Computed values

crystal & symmetry & case & method & remark & result \\
\hline
Cl⁻ production by DEA to gas-phase ZrCl$_{3}$(NiPr$_{2}$) with ZrCl$_{2}$(NiPr$_{2}$) as the neutral fragment & - & - & r2SCAN-D4//ωB97X-D3(BJ) & not checked against measurements & thermodynamic threshold (T = 0 K) 1.54 eV \\
gaseous Mo(CO)5(SMe2) & - & name: pentacarbonyl(dimethyl sulfide)molybdenum & binary-encounter-Bethe (BEB) theory on Hartree-Fock orbitals with an ωB97M-V threshold & not checked against measurements & total ionization cross section at an incident electron energy of 8 eV 0.113 Å²; total ionization cross section at an incident electron energy of 10 eV 1.09 Å²; total ionization cross section at an incident electron energy of 12 eV 2.25 Å²; total ionization cross section at an incident electron energy of 15 eV 4.02 Å²; total ionization cross section at an incident electron energy of 20 eV 8.31 Å²; total ionization cross section at an incident electron energy of 30 eV 16.6 Å² \\
amorphous In-Ga oxide (In:Ga = 1:2) & - & O atom (neighbours Ga at 1.86 Å (which has 3 O), Ga at 1.87 Å (4 O), Ga at 2.33 Å (5 O); 3.0 Å from the defect) at an O vacancy with one H 3.7 Å away (charge 0; as H on metal; the missing O was bonded to 3 Ga; the metals nearest to the vacant site are Ga at 1.7 Å, In at 2.2 Å, In at 2.3 Å, In at 3.0 Å and Ga at 3.4 Å) & r²SCAN & a learned potential made the glass; this form is never the stable one in HSE06 & s-like net spin within the atom's PAW radius 0.002 electrons; α minus β p-electron population in the atom's PAW sphere 0.036 electrons \\
amorphous Ga-Zn oxide (Ga:Zn = 1:2) & - & Ga atom (bonded to 4 O; 3.16 Å from the defect) at interstitial H (charge -1; as H on metal; nearest metals Zn at 1.6 Å, Zn at 1.7 Å, Zn at 2.9 Å, Zn at 3.1 Å and Ga at 3.2 Å) & LAK on r2SCAN geometries & such values missed their lab check; a learned potential made the glass; usually not the lowest form at this charge & C_Q (e²qQ/h) of ⁷¹Ga 17.4 MHz \\
a 3-atom In cluster on β-Si3N4(10-10) with 4.5 NH2 and 4.5 NH per nm² & - & lowest form found, unreacted with the surface & rev-vdW-DF2 & the same calculation in r2SCAN+rVV10 missed its lab check; may include a change of the surface itself; the flat form isn't level & detachment energy of one atom to an isolated adatom 1.13 eV \\
orthorhombic RhSi (rhodium silicide) & Pnma & iodine trapped by the silicon vacancy & r2SCAN+rVV10 on rescaled r2SCAN geometries & not checked against measurements; the lowest interstitial has a host atom off its site, which may take a high barrier to reach; the small cell strains the interstitial, raising its energy & base-10 logarithm of the number of vacancies per host atom needed to bind half of the iodine atoms at 100 °C -73.8; base-10 logarithm of the number of vacancies per host atom needed to bind half of the iodine atoms at 400 °C -40.8; base-10 logarithm of the number of vacancies per host atom needed to bind half of the iodine atoms at 800 °C -25.5 \\
hexagonal wurtzite CdSe (P6₃mc) containing 2.4×10²⁰ Al per cm³ on Cd sites, 1.39% of them & - & without spin-orbit coupling, r2SCAN+rVV10 cell size and shape kept as before doping, periodically spaced neutral dopants & LAK on r2SCAN geometries & not checked against measurements & root-mean-square matrix element for electron scattering by dopants, multiplied by the cell volume, at wavevector transfer 0.30 Å⁻¹ and 0.56 eV from the band edge 130 eV Å³ \\
bare wurtzite ZnO(10-10) & - & N atom (in C6H18N3Zr; bonded to 2 C and Zr, and to Zn of the surface; one of 2 alike) of the adsorbed product of the step Zr(NMe2)4 → Zr(NMe2)3* + NMe2*, coverage 0.75 per nm² & PBEsol ΔSCF on r2SCAN+rVV10 geometries & its lab check passed, but had no case like this; the product may have lower forms & N 1s BE (vs. E$_{vac}$ of the adsorbate-free surface, one-point calibration to experiment) 403.87 eV \\
bare W(110) substrate & - & ordered monolayer of the sulfonic acid C18H38O3S (R-SO3H → RSO3* + ½ H2, R = octadecyl), grafting density 3.54 molecules/nm², 1 per simulation cell & rev-vdW-DF2 & this kind of calculation missed its lab check & SAM thickness (uncoated surface's top atom to molecules' top atom, H atoms excluded) 17.4 Å \\
alpha-alumina & - & germanium-carbon pair (Ge$_{\mathrm{Al}}$–C$_{\mathrm{Al}}$), charge +1, spin 1/2, about C3 symmetry, nucleus: Al with 6 O at 1.88 to 1.96 Å, 2.75 Å from the atom with the most spin & DD-PBE0 on HSE06 geometries & the isotropic part lacks core polarization & ²⁷Al isotropic hyperfine coupling constant -7.32 MHz; ²⁷Al dipolar hyperfine coupling b (A$_{∥}$ = a$_{iso}$ + 2b) 1.55 MHz \\
monoclinic ZrO2 & P21/c & Ni on Zr's site, net spin 2 μB at charge +2 and 1 μB at charge +1, in a metastable form at charge +1 & HSE06 & the same atoms are lower as another defect; a real capture probably passes through an excited state; the host also self-traps holes; such barriers missed their lab check, and real ones can be far lower & classical hole-capture energy barrier from the crossing of the configuration-coordinate curves, initial charge +1 0.05 eV; Marcus barrier for valence-band hole capture by the +1 charge state 0.05 eV \\
c-silicon & - & titanium interstitial, charge 0, spin 1, about C3v symmetry, nucleus: Si with 4 Si at 2.33 to 2.44 Å and 1 Ti at 2.43 Å, 2.43 Å from the atom with the most spin & HSE06 & the ground state is unsure; the isotropic part lacks core polarization & smallest-magnitude principal value of the ²⁹Si hyperfine tensor 38.2 MHz; ²⁹Si A-tensor principal component of second-largest magnitude 40.8 MHz; largest-magnitude principal value of the ²⁹Si hyperfine tensor 40.8 MHz \\
amorphous multicomponent oxide with In, Ga and Zn cations in a mole ratio of 3:1:2 & - & O atom (bonded to 2 In and 2 Zn; 3.45 Å from the defect) at interstitial H (charge -1; as a hydroxyl; nearest metals Ga at 2.6 Å, In at 2.7 Å, In at 2.7 Å, Zn at 2.8 Å and Zn at 2.8 Å) & r²SCAN & not checked against measurements; a learned potential made the glass; metals trap two of the electrons, and in HSE06 such forms are almost never as stable as charge +1; includes a lasting rearrangement of the glass; without the cell's charged background, about 0.2 eV higher per unit of positive charge; with the core hole its sign may differ & O 1s binding energy shift in the initial-state approximation, relative to the O mean in the pristine film -0.47 eV; O 1s binding energy shift without final-state effects, relative to the same atom in the absence of the defect -0.37 eV \\
2H-MoS2 & P63/mmc & N on S's site next to Nb on Mo's site, 2H polytype, at the measured lattice, charge -1, Cs symmetry, local vibrational mode: the 2nd highest of 4 & PBEsol & - & ν$_{harm}$ 571 cm⁻¹ \\
a 5-atom Mg cluster on bare Ge(100), with buckled dimers (p(2×2)) & - & lowest form found, unreacted with the surface & r2SCAN+rVV10 & this method missed its lab check; an atom lies within the surface; may include a change of the surface itself; a larger cell may hold a lower, longer shape; the flat form isn't level & detachment energy of one atom to an isolated adatom 0.35 eV \\
the gas-phase protolysis TaH3Cp2 + CH3OH → TaH2(CH3O)Cp2 + H2 & - & - & transition-state theory with Eckart tunneling on PW6B95-D3(BJ)//ωB97X-D3(BJ) & the same calculation in ωB97M-V missed its lab check on rates & common logarithm of the high-pressure limiting rate coefficient in cm³ molecule⁻¹ s⁻¹ at 100 °C -30.8; common logarithm of the high-pressure limiting rate coefficient in cm³ molecule⁻¹ s⁻¹ at 200 °C -27.3; common logarithm of the high-pressure limiting rate coefficient in cm³ molecule⁻¹ s⁻¹ at 300 °C -25.0; common logarithm of the high-pressure limiting rate coefficient in cm³ molecule⁻¹ s⁻¹ at 400 °C -23.3 \\
a free-standing (100) film of 8 cation layers cut from tetragonal (P42/nmc) Hf0.5Zr0.5O2 & - & indexed on a 3.6 × 3.6 × 5.2 Å cell, Hf and Zr in alternate planes, with 1 HF taken up on each face per 37 Å² cell & r2SCAN on r2SCAN+rVV10 geometries & not checked against measurements & parent-crystal ΔE vs. bulk monoclinic (P21/c) 113.7 meV per cation \\
surface reaction Rh(CH$_{2}$CHCH$_{2}$)$_{3}$_ads → Rh(CH$_{2}$CHCH$_{2}$)$_{2}$(CH$_{2}$CHCH)_ads + H_ads on Rh(111) with 5.1 × 10¹⁴ cm⁻² of preadsorbed H & - & lateral cell area: 1.57 nm² & harmonic transition-state theory on RPBE//rev-vdW-DF2 & the barrier may be far too high, as the path may not begin at the reactant's lowest pose; the barrier may be too low, as DFT didn't follow the whole path; any barrier to entering the layer is left out; may be too fast, as any rise to the separated fragments isn't counted & log10 of the reactive sticking coefficient at 300 °C, neglecting site blocking by the layer -11.6 \\
amorphous Ga-Zn oxide (Ga:Zn = 1:5) & - & O atom (bonded to 1 Ga and 2 Zn; 2.95 Å from the defect) at an O vacancy holding two H (charge +2; as one H on metal and a hydroxyl; the missing O was bonded to 4 Zn; nearest metals Zn at 1.9 Å, Zn at 2.0 Å, Zn at 2.4 Å, Zn at 2.7 Å and Zn at 3.5 Å) & r²SCAN & such values missed their lab check; a learned potential made the glass & ¹⁷O QCC (C_Q) 5.64 MHz; asymmetry parameter η of the electric field gradient tensor 0.35 \\
amorphous multicomponent oxide with In, Ga and Zn cations in a mole ratio of 1:4:1 & - & Ga atom (neighbours O at 1.81, 1.85 and 1.93 Å; H at 1.57 Å; nearest metal Ga at 3.08 Å; 1.57 Å from the defect) at an O vacancy holding one H (charge -1; as H on metal; the missing O was bonded to 2 Ga and 1 Zn; nearest metals Zn at 1.6 Å, Ga at 1.7 Å, Ga at 1.9 Å, Ga at 3.2 Å and Ga at 3.2 Å) & r²SCAN & not checked against measurements; a learned potential made the glass; metals trap two of the electrons, and in HSE06 such forms are almost never as stable as charge +1; without the cell's charged background, about 0.2 eV higher per unit of positive charge; with the core hole its sign may differ & Ga 1s binding energy shift in the initial-state approximation, relative to the Ga mean in the pristine film -0.16 eV; Ga 1s binding energy shift without final-state effects, relative to the same atom in the absence of the defect -0.15 eV \\
amorphous InGaZnO$_{4}$ cooled from the melt at 3 K/ps & - & O atom (bonded to 2 In and 1 Zn; to 2 In and 2 Zn without the defect; 1.69 Å from the defect) at an O vacancy (charge +2; the missing O was bonded to 2 In and 2 Zn; nearest metals Zn at 2.1 Å, In at 2.2 Å, In at 2.3 Å, Zn at 2.5 Å and Ga at 2.7 Å) & r²SCAN & such values missed their lab check; a learned potential made the glass; includes a lasting rearrangement of the glass & ¹⁷O QCC (C_Q) 5.01 MHz; asymmetry parameter η of the electric field gradient tensor 0.18 \\
bare Ru(0001) & - & O atom (bonded to C and Ru, and to Ru of the surface; O-C 1.29 Å, O-Ru 2.12 Å, O-surface Ru 2.30 Å; one of 2 alike) of intact adsorbed Ru(acac)3, coverage 0.63 per nm² & r2SCAN ΔSCF on r2SCAN+rVV10 geometries & its lab check passed, but had no case like this; partly dissociated, with a bond stretched by over 18% & binding energy of the O 1s photoemission line (zero at the Fermi level, calibrated using one measured line) 531.95 eV \\
hexagonal NbB$_{2}$ (niobium diboride) & P6/mmm & palladium diffusing by the vacancy mechanism, substituting for Nb, as a complex with a vacant Nb site & r²SCAN & this method missed its lab check; the ideal crystal is unstable in this method; an upper bound & diffusion activation energy at constant vacancy concentration 4.80 eV \\
Ti substituting for Sc at the coincidence interface of Al3Sc(111) with Ti-terminated TiN(111) & - & one solute atom per 0.87 nm², matched at 1:4 surface cells, rotated by 0°, TiN strained by -3.4% and -3.4% & r²SCAN & not checked against measurements; an idealized interface, with no sites tried inside the TiN; the conductor would break within itself first & E$_{seg}$ at the TiN fracture surface vs. a bulk Al$_{3}$Sc substitutional site (negative = bound) 2.79 eV \\
(0001) surface of AlN, three quarters of its topmost aluminum atoms capped by OH and the remainder by H$_{2}$O, following adsorption of 4.0 HCl per square nanometer & - & removal of one surface atom as AlCl3(g), A = 1.00 nm² per surface cell & rev-vdW-DF2//r2SCAN+rVV10 & not checked against measurements; a rebuilt layer, which a real surface needn't reach; an upper bound; the polar slab has an unscreened field; the starting surface has a lower form & removal energy at the easiest site found, with any ligands taken from the surface 3.60 eV \\
cubic boron arsenide & F$\bar{4}$3m & argon interstitial, at the lowest point of the migration energy curve & HSE06 & not checked against measurements & lowest principal value of the force dipole tensor at defect charge q = 0 (positive when it dilates the crystal) 9.5 eV; P$_{2}$ (q = 0), elastic dipole tensor eigenvalue with P$_{1}$ ≤ P$_{2}$ ≤ P$_{3}$ (positive for expansion) 11.0 eV; P$_{1}$ in the 0 charge state (elastic dipole principal values ordered P$_{1}$ ≥ P$_{2}$ ≥ P$_{3}$, positive for dilatation of the crystal) 49.7 eV \\
entrance-channel complex of the gas-phase SnHCl + AlH$_{3}$ → SnH$_{2}$ + AlH$_{2}$Cl exchange reaction & - & spin-zero state & PW6B95-D3(BJ)//ωB97X-D3(BJ) & not checked against measurements & 298 K enthalpy referenced to the isolated reactants -138.1 kJ mol⁻¹ \\
amorphous Ga2O3 & - & O atom (neighbours Ga at 1.77 Å (which has 4 O), Ga at 1.90 Å (5 O), Ga at 1.97 Å (6 O); 2.58 Å from the defect) at interstitial H (charge -1; as H on metal; nearest metals Ga at 1.6 Å, Ga at 2.0 Å, Ga at 3.1 Å, Ga at 3.6 Å and Ga at 3.6 Å) & LAK ΔSCF on r2SCAN geometries & not checked against measurements; a learned potential made the glass; usually not the lowest form at this charge; without the cell's charged background, about 0.2 eV higher per unit of positive charge & core-electron binding energy shift ΔCEBE of O 1s from the O mean in the defect-free film -0.57 eV \\
zinc-blende Si$_{0.5}$Ge$_{0.5}$ & - & silicon-site platinum, an ordered alloy, charge +1, spin 1/2, about C3v symmetry, nucleus: Si with 4 Ge at 2.40 Å, 7.92 Å from the atom with the most spin, mean of 3 alike & DD-PBE0 on HSE06 geometries & sensitive to the k-mesh & spin density integrated over the atom's Voronoi cell 0.009 electrons \\
cubic yttrium oxide & Ia$\bar{3}$ & yttrium-site aluminum, charge -1, C1 but nearly C2 symmetry, local vibrational mode: the only one found about its light atoms, mostly of atoms other than the defect's Al & PBEsol at r2SCAN's lattice & its lab check passed, but had no case like this; may lie within the host's longitudinal optical band & ν$_{harm}$ 606 cm⁻¹ \\
cubic RhAl (rhodium aluminide) & Pm$\bar{3}$m & Si impurity, chemical-potential range limited by precipitation of the pure elements or by vacancies forming spontaneously, without other compounds as competing phases & optB86b-vdW on r2SCAN geometries & the same calculation in r2SCAN missed its lab check & equilibrium activation energy for diffusion by the Al vacancy mechanism, relative to its most stable site (Rh-rich limit) 1.79 eV; activation energy for Al-vacancy-mediated diffusion at equilibrium under Al-rich conditions, referenced to the most stable site 3.52 eV \\
bixbyite scandium oxide & - & hydrogen-fluorine pair (H$_{\mathrm{i}}$–F$_{\mathrm{O}}$), charge 0, C1 symmetry, local vibrational mode: the 2nd highest of 3 & r²SCAN & - & proportion of the vibrational mode's kinetic energy localised on the hydrogen of the defect 0.97; angle between ⟨110⟩ and the displacement of the defect H atom 5 degrees \\